First-principles data

DFT-r2SCAN gives the (112)[1-10] symmetric tilt grain boundary in C11b WSi2 (pulled along its normal at 0 K with the lateral lattice held, 42-site bicrystal 4.5 Å across at its narrowest with boundaries 14 Å apart, 450 eV cutoff, strain counted from the clean bicrystal's length) a distance between the Si-W neighbours that the load stretches most (at the highest stress) of 3.28 Å, a radius of the largest void, to the nearest nucleus (at the highest stress) of 2.5 Å and a largest lateral slip between neighbouring atoms (at the highest stress) of 0.2 Å.